When the surface reaction CH2CHCH2O(ads) + O(ads) → CH2CHCHO(ads) + OH(ads) on Rh(111) is calculated with optB88-vdW//rev-vdW-DF2 (remark: not checked against measurements), the reaction energy at infinite separation of the adsorbed species is -0.34 eV.
When tetragonal (P42/nmc) ZrO2 with Ga on 6.25% of the cation sites and compensating vacancies on 1.56% of the O sites (clamped to the polar phase's (001) plane at -3% biaxial strain, in its own lowest orientation, one quasi-random Zr30Ga2O63 cell) is calculated with r2SCAN+rVV10, the V per cation is 32.76 Å^3 and the (σ_xx + σ_yy)/2 with z along the plane normal, tensile positive is -7.7 GPa.
When the reaction Si-Si + H2O → Si-OH + H-Si of one molecule with one Si-Si bond in amorphous hydrogenated silicon carbide (a-SiC:H) containing 42 at.% hydrogen (Si40C44H60 model) (at one 2.4 Å bond picked as typical, with the attacked Si bonded to 1 H, 1 C and 2 Si, and the leaving Si to 3 C and 1 Si at angles of 89°, 111° and 119° to the bond) is calculated with r2SCAN+rVV10 (remark: barely checked against measurements; the glass is a bond-switching model; probably about 0.2 eV too low, to judge by coupled cluster on molecules), the barrier height ΔE‡ relative to the infinitely separated molecule and glass is 2.71 eV and the activation energy relative to the molecule's lowest-energy state next to the bond is 3.23 eV.
We ran optB88-vdW//rev-vdW-DF2 on adsorbed MoOCl3 on Mo(110) with preadsorbed B at 23.2 atoms/nm² (1.12 nm² cell) (remark: the same calculation in rev-vdW-DF2 missed its lab check on clean surfaces; an adsorbed state may be short-lived; it may split as it lands) and found that its E_ads − E_ads(clean surface), positive if weaker is 2.09 eV.
When CNH2(ads) → NH2(ads) + C(ads) on Al-terminated Al3Ti(110) is calculated with rev-vdW-DF2, the transition-state C–N bond length for the bond being broken is 2.15 angstrom, the absolute value of the transition-state imaginary frequency, frozen slab is 322 cm-1, the Bader charge on the adsorbate in the transition state (net) is -2.58 e and the E_ZPE(TS) − E_ZPE(IS) is -0.08 eV.
When an O atom (neighbours Zn at 1.94 Å (which has 4 O), In at 2.09 Å (5 O), In at 2.24 Å (6 O), Zn at 2.27 Å (4 O); 1.68 Å from the defect) at an O vacancy (charge +2; the missing O was bonded to 1 In and 3 Zn; nearest metals Zn at 1.9 Å, In at 2.1 Å, Zn at 2.2 Å, Zn at 3.1 Å and Zn at 3.2 Å) in In-Zn-O in the amorphous phase (In:Zn at. ratio 1:1) is calculated with r2SCAN with half a core hole (remark: such values missed their lab check; a learned potential made the glass), the O K-edge onset energy relative to that of the same atom in the defect-free cell is -0.63 eV and the shift of the intensity-weighted mean energy of the O K-edge absorption vs. the same atom with the defect absent is -0.02 eV.
We ran RPBE//r2SCAN+rVV10 on an inhibitor layer of chlorotrimethylsilane (bound by SiMe3Cl → SiC3H9* + Cl*) on bare Cu(111) (1.48 nm² cell) (remark: r2SCAN+rVV10 missed its lab check on layers' densities and losses; this layer may not form) and found that its saturation density of molecules, until sites are exhausted or further molecules bind over 0.5 eV more weakly than the first is 2.0 molecules per nm².
When an O atom (bonded to 3 In and 1 Ga at 2.08 to 2.14 Å) in In-Ga-O in the amorphous phase (In:Ga at. ratio 3:1) (defect-free, quenched sample 2) is calculated with r2SCAN with semicore states (remark: such values missed their lab check; a learned potential made the glass), the electric quadrupole coupling constant C_Q of the O-17 nucleus is -2.10 MHz.
We ran B2GP-PLYP-D3(BJ)//ωB97X-D3(BJ) on the electron-induced ion-pair dissociation of gaseous Rh(O2CH)3 into the Rh(O2CH)2⁻ anion and a rearranged O2CH⁺ cation (remark: not checked against measurements) and found that its E_th (thermochemical, 0 K) is 8.46 eV.
We ran r2SCAN+rVV10 on the reaction [C5H14NSi]* + TaCl5 → Cl* + [C5H14NSi]TaCl4* at a full inhibitor layer of (dimethylamino)trimethylsilane (bound by SiMe3(NMe2) → SiC5H14N* + ½ H2; 2.0 per nm²) on W(110) (clean surface) (1.48 nm² cell) (remark: an unconfirmed saddle; its electronic state is in doubt) and found that its d(Ta–N) of the reacting pair at the TS is 3.02 angstrom, its d(Ta–Cl) of the reacting pair at the TS is 2.71 angstrom and its d(Cl–W) of the reacting pair at the TS is 2.74 angstrom.
We ran RPBE//r2SCAN+rVV10 on the etch step (*C)SiH3 + H(g) → *C• + SiH4(g) (H• breaking the last Si-C back bond, from the Si side; once the site has reacted with 2 H2) on 4H-SiC(0001), with one H on each top Si atom (0.98 nm² cell) (remark: r2SCAN+rVV10 missed its lab check on barriers; a lower path may exist; may include the relief of strain in an etched pit; on the hexagonally stacked one of this polytype's two terraces; other bonds change too; semilocal DFT tends to lower or remove radicals' barriers) and found that its reverse barrier height (from an intermediate state) is 2.76 eV.
When the HfO + F⁺ + 2e⁻ channel in the electron ionization of gas-phase HfOF is calculated with r2SCAN-D4//ωB97X-D3(BJ) (remark: not checked against measurements), the E_th (thermochemical, 0 K) is 23.85 eV.